Simulation summary

When CaNi2Si [P63/mmc] is calculated with r2SCAN, the daylight through a 10 nm film is 40 %, the width of hyperbolic range is 0.71 eV and the mean interband ε2 from 800 to 2500 nm is 9.9. When CaNiIn [No. 62] is calculated with r2SCAN, the daylight through a 10 nm film is 27 %, the width of hyperbolic range is 0.00 eV and the mean interband ε2 from 800 to 2500 nm is 35. We ran r2SCAN on Sc4Mg [No. 139] and found that its daylight through a 10 nm film is 32 %, its width of hyperbolic range is 0.00 eV and its mean interband ε2 from 800 to 2500 nm is 33. We ran r2SCAN on bcc rubidium and found that its daylight through a 10 nm film is 94 % and its mean interband ε2 from 800 to 2500 nm is 0.15.